Computed values

bimolecular gas-phase exchange PtH3F3 + SiH4 → PtH4F2 + SiH3F by r2SCAN-D4//ωB97X-D3(BJ) (remark: not checked against measurements; a species has a lower, rearranged form; strong spin-orbit coupling is left out; a species is a high-lying triplet, not what would really form) => reaction enthalpy at 298 K -201.3 kJ/mol
wurtzite AlN, Ru_Al, charge 0, spin 1/2, about C1 symmetry, nucleus: Al with 4 N at 1.88 to 1.89 Å, 3.15 Å from the atom with the most spin by PBEsol on HSE06 geometries => quadrupole coupling eQVzz/h of ²⁷Al -1.75 MHz, net spin on the atom (in its Voronoi cell) 0.009 electrons
hydroxylated α-cristobalite SiO2(101) with 4.9 single silanols per nm², reaction O-AlMeCl* + OH → O-AlCl(OH)* + Me (ligand's substitution by a radical; following O-H* + AlMe2Cl → O-AlMeCl* + CH4; the grafted Al is bonded to one O and one OH of the surface), periodic surface cell, 1.63 nm² by rev-vdW-DF2//r2SCAN+rVV10 (remark: not checked against measurements; a barrierless path may exist; the saddle may be that of another motion) => transition-state energy (relative to the separated reactants) -1.51 eV, reverse barrier (from the adsorbed products) 0.55 eV
the reaction CH3OH* → CH2OH* + H* on Mo(110) precovered with 7.1 CO per nm², 1.12 nm² cell by RPBE//rev-vdW-DF2 (remark: any barrier to entering the layer is left out) => energy of the transition state relative to the gas-phase reactant 0.69 eV
orthorhombic CN4Si2 (Aea2), Ca_Si by hybrid DFT (HSE06) => lowest stable charge -2 e
ZnO (wurtzite), Na content 8.33% and Y content 8.33% of cation sites, fully relaxed, single Zn40Na4Y4O48 SQS by HSE06 on r2SCAN+rVV10 geometries (remark: this method missed its lab check) => theoretical band gap (counting any defect levels) 2.62 eV
amorphous InGaZnO4 of low density (5.53 g/cm³), Ga atom (neighbours O at 1.83 and 1.86 Å; H at 1.73 Å; nearest metal Zn at 3.00 Å; 1.73 Å from the defect) with the most spin in its sphere at an O vacancy holding one H (charge 0; as H on metal; the missing O was bonded to 1 Ga and 2 Zn; nearest metals Zn at 1.6 Å, Zn at 1.8 Å, Ga at 2.2 Å, Zn at 3.3 Å and Ga at 3.3 Å) by DFT (r2SCAN) (remark: not checked against measurements; a learned potential made the glass; this method's Ga and In couplings were 30 to 70% too small in two measured radicals; the isotropic part lacks core polarization; this form is never the stable one in HSE06) => isotropic ⁶⁹Ga hyperfine coupling 3229 MHz, principal ⁶⁹Ga hyperfine value (smallest in size) 3147 MHz, principal ⁶⁹Ga hyperfine value (middle in size) 3152 MHz, principal ⁶⁹Ga hyperfine value (largest in size) 3389 MHz
alpha-Al2O3 (R-3c), Ag_Al, net magnetization 1 μB (q = +1), 2 μB (q = 0) by DD-r2SCAN => transition level above valence band (+1/0) 2.00 eV, transition level below conduction band (+1/0) 8.15 eV
polar o-ZrO2 with 3.12% of the cations replaced by Be and 1.56% of the O sites left vacant as compensation, +2% biaxially strained (111) film, disorder represented by a single Zr31BeO63 SQS, concerted polarization flip along the tetragonal pathway by r2SCAN+rVV10 (remark: not checked against measurements) => switching barrier 29.9 meV per formula unit, energy of the reversed state relative to the start, with the dopants left in place 14.2 meV per formula unit, spontaneous polarization (half the charge switched along c) 41.8 μC/cm², spontaneous polarization (normal to the film) 23.9 μC/cm²
otherwise H-covered Ge(001)-2×1, reaction SiHCl3(g) → SiHCl2* + Cl* (dissociative adsorption; SiHCl2 goes to the Ge atom and Cl to the Sn atom) at the two atoms of one dimer (bare Ge and bare Sn), 2.56 nm² cell by HSE06-D3(BJ)//r2SCAN+rVV10 with a ωB97M-V cluster correction (remark: r2SCAN+rVV10 missed its lab check on barriers) => activation barrier (from the adsorbed state) 0.73 eV, transition-state energy (relative to the separated reactants) 0.13 eV, reverse barrier 1.77 eV, overall barrier (largest rise from any state to a later one) 0.73 eV
zinc-blende AsIn, Bi_As, neutral, defect concentration 1 × 10²⁰ cm⁻³ by HSE06 (partly with r2SCAN force constants) + T-matrix and Boltzmann transport (remark: the same calculation in r2SCAN missed its lab check) => lattice thermal conductivity at 200 K 21.0 W/(m K), lattice thermal conductivity at 400 K 11.5 W/(m K), lattice thermal conductivity at 600 K 7.87 W/(m K)
(2×1) phase of H-covered Ge(001), reaction CH3(g) + H* → CH4(g) (abstraction by a radical) at a surface Ge atom, periodic surface cell, 2.56 nm² by r2SCAN+rVV10 => C-H distance at the transition state (a bond that the reaction forms) 2.04 Å, Ge-H distance at the transition state (a bond that the reaction breaks) 1.57 Å, lower bound on the transition state's imaginary frequency 137 cm-1
amorphous InGaZnO_x (In/Ga/Zn molar ratio 4/1/1), O atom (bonded to 3 In and 1 Ga; 2.57 Å from the defect) at interstitial H (charge -1; as H on metal; nearest metals In at 1.9 Å, In at 2.0 Å, In at 2.7 Å, In at 2.9 Å and In at 3.5 Å) by DFT (r2SCAN) (remark: such values missed their lab check; a learned potential made the glass; usually not the lowest form at this charge) => quadrupole coupling C_Q of ¹⁷O -2.69 MHz, field-gradient asymmetry η 0.89
PtSSe (Se-Pt-S from the top) on HfS2 in the AbC CbA stacking, registry given bottom first, anions in caps, strained to a shared lattice constant a by rev-vdW-DF2 (remark: not checked against measurements; sensitive to the choice of valence shells) => energy relative to AbC AcB stacking 78.78 meV per unit cell, interlayer spacing between the facing atomic planes 3.526 Å
cubic CZr (Fm-3m), O_i, O pushes one C aside and takes its lattice position, H2O/H2 atmosphere at 1 bar of each gas, barring compound formation by PBEsol on rescaled r2SCAN geometries (remark: not checked against measurements) => log10 of the solubility in O atoms per host atom (100 °C) -19.6, log10 of the solubility in O atoms per host atom (400 °C) -11.1, log10 of the solubility in O atoms per host atom (800 °C) -7.1
the transition state of the gas-phase protolysis Al(C2H5)I2 + HI → AlI3 + C2H6, singlet path by ωB97X-D3(BJ) => magnitude of the imaginary frequency 732 cm-1, Al-H distance (additional bond between the two reactants) 1.91 Å, Al-H Mayer bond order (additional bond between the two reactants) 0.14, total Hirshfeld charge on the first reactant's atoms -0.11 e